Calculated properties

At the r2SCAN level, CaAgRhF6 (P42nm) shows an average QTAIM atomic volume of Ag of 19.4 Å³, an average QTAIM atomic volume of Ca of 12.3 Å³, an average QTAIM atomic volume of Rh of 12.2 Å³ and an average QTAIM atomic volume of F of 15.0 Å³.
According to r2SCAN+rVV10, CaSe (R3m, no. 160) has an average QTAIM atomic volume of Ca of 14.1 Å³ and an average QTAIM atomic volume of Se of 38.1 Å³.
According to r2SCAN, Na2Zn2Si2O7 (Ama2, no. 40) has an average QTAIM atomic volume of Na of 8.6 Å³, an average QTAIM atomic volume of Zn of 11.2 Å³, an average QTAIM atomic volume of Si of 2.8 Å³ and an average QTAIM atomic volume of O of 16.4 Å³.
According to r2SCAN, LaPdGe (P-6m2, no. 187) has an average QTAIM atomic volume of La of 21.7 Å³, an average QTAIM atomic volume of Pd of 23.4 Å³ and an average QTAIM atomic volume of Ge of 22.7 Å³.
According to r2SCAN+U, Ca4NiCo3Si8O24 (P1, no. 1) has an average QTAIM atomic volume of Ca of 11.6 Å³, an average QTAIM atomic volume of Ni of 8.7 Å³, an average QTAIM atomic volume of Co of 9.0 Å³, an average QTAIM atomic volume of Si of 2.8 Å³ and an average QTAIM atomic volume of O of 14.1 Å³.
According to r2SCAN, Nb2V4Zn3N3 (C2/c) has an average QTAIM atomic volume of Nb of 15.2 Å³, an average QTAIM atomic volume of V of 9.5 Å³, an average QTAIM atomic volume of Zn of 15.2 Å³ and an average QTAIM atomic volume of N of 9.5 Å³.
According to r2SCAN, FrGa(SO4)2 (P-3, no. 147) has an average QTAIM atomic volume of Fr of 40.9 Å³, an average QTAIM atomic volume of Ga of 6.7 Å³, an average QTAIM atomic volume of S of 3.5 Å³ and an average QTAIM atomic volume of O of 15.3 Å³.
At the r2SCAN level, MnFe2 (C2/m, no. 12) shows an average QTAIM atomic volume of Mn of 11.9 Å³ and an average QTAIM atomic volume of Fe of 12.5 Å³.
At the r2SCAN+rVV10 level, NaSnSb (P63mc) shows an average QTAIM atomic volume of Na of 10.9 Å³, an average QTAIM atomic volume of Sn of 38.9 Å³ and an average QTAIM atomic volume of Sb of 43.8 Å³.
According to r2SCAN, Ba4PtGa4 (P42/nmc, no. 137) has an average QTAIM atomic volume of Ba of 33.4 Å³, an average QTAIM atomic volume of Pt of 28.1 Å³ and an average QTAIM atomic volume of Ga of 32.8 Å³.
According to r2SCAN+rVV10, CsLi2LaI6 (R-3, no. 148) has an average QTAIM atomic volume of Cs of 40.0 Å³, an average QTAIM atomic volume of Li of 4.3 Å³, an average QTAIM atomic volume of La of 22.8 Å³ and an average QTAIM atomic volume of I of 53.4 Å³.
According to r2SCAN, Er2Au5F21 (P-1, no. 2) has an average QTAIM atomic volume of Er of 11.6 Å³, an average QTAIM atomic volume of Au of 18.3 Å³ and an average QTAIM atomic volume of F of 13.6 Å³.